Compound & Symmetry & Case & Functional & Result \\
\hline
SnSiO$_4$ & Cmmm, orthorhombic & +4.5% shear strain between [001] and [010] & r2SCAN meta-GGA & wavenumber of the lowest-lying optical phonon at the Brillouin zone centre (negative if imaginary) 148.8 cm-1; lattice thermal conductivity (κ$_{xx}$ + κ$_{yy}$ + κ$_{zz}$)/3 at 300 K 24.60 W m⁻¹ K⁻¹; κ$_l$,avg (300 K, no isotope scattering) 25.48 W m⁻¹ K⁻¹ \\
SrGeBr & R-3m, rhombohedral & - & r2SCAN meta-GGA & wavenumber of the lowest-lying optical phonon at the Brillouin zone centre (negative if imaginary) 45.94 cm-1 \\
L12 AgPt$_3$ & - & +1.6% biaxial strain in the (001) plane & DFT-LDA & wavenumber of the lowest-lying optical phonon at the Brillouin zone centre (negative if imaginary) 115.9 cm-1 \\
MnCaBr$_5$Cl & P1, triclinic & - & r2SCAN+rVV10 & wavenumber of the lowest-lying optical phonon at the Brillouin zone centre (negative if imaginary) 19.95 cm-1 \\
2H-WS$_2$ & - & - & HSE06+D3 & wavenumber of the lowest-lying optical phonon at the Brillouin zone centre (negative if imaginary) 21.83 cm-1 \\
Ga$_2$Al$_3$InN$_6$ & Cm, monoclinic & +1.5% biaxial strain in the (001) plane & r2SCAN meta-GGA & wavenumber of the lowest-lying optical phonon at the Brillouin zone centre (negative if imaginary) 145.1 cm-1; direction-averaged optical dielectric constant 5.085; orientationally averaged refractive index in the long-wavelength limit 2.255 \\
MgZn3S2Te2 & C2 & +0.8% uniaxial strain along [100] & DFT (PBEsol) & wavenumber of the lowest-lying optical phonon at the Brillouin zone centre (negative if imaginary) 63.99 cm-1 \\
Pt$_2$HfS$_5$Se & P3m1, trigonal & - & r2SCAN+D3(BJ) & wavenumber of the lowest-lying optical phonon at the Brillouin zone centre (negative if imaginary) 22.05 cm-1 \\
Ti5InAl4 & P4/mmm & - & DFT (PBEsol) & wavenumber of the lowest-lying optical phonon at the Brillouin zone centre (negative if imaginary) 71.23 cm-1; basal-plane ρ$_e$-ph at 300 K 16.86 uOhm cm; c-axis electron-phonon resistivity at 300 K 59.55 uOhm cm; λ$_{ep}$ 0.387; average distance an electron travels between collisions at 300 K 5.327 nm \\
Mg$_2$RbKP$_2$ & P4mm, tetragonal & - & DFT (PBEsol) & wavenumber of the lowest-lying optical phonon at the Brillouin zone centre (negative if imaginary) 85.89 cm-1; lattice thermal conductivity (κ$_{xx}$ + κ$_{yy}$ + κ$_{zz}$)/3 at 300 K 2.900 W m⁻¹ K⁻¹; κ$_L$ perpendicular to c at 300 K 3.821 W m⁻¹ K⁻¹; lattice thermal conductivity κ$_L$ along c at 300 K 1.058 W m⁻¹ K⁻¹; κ$_l$,avg (300 K, no isotope scattering) 2.943 W m⁻¹ K⁻¹ \\
CdCaGe & P4/nmm, tetragonal & - & HSE06 hybrid DFT & wavenumber of the lowest-lying optical phonon at the Brillouin zone centre (negative if imaginary) 79.72 cm-1 \\
Al$_2$Se$_5$ & I4/m, tetragonal & - & DFT (PBEsol) & wavenumber of the lowest-lying optical phonon at the Brillouin zone centre (negative if imaginary) 99.00 cm-1; direction-averaged optical dielectric constant 10.24; mean linear thermal expansivity at 300 K 10.90 ×10⁻⁶ K⁻¹; CTE perpendicular to c at 300 K 11.45 ×10⁻⁶ K⁻¹; c-axis coefficient of thermal expansion (CTE) at 300 K 9.826 ×10⁻⁶ K⁻¹; average Grüneisen parameter at 300 K 0.509 \\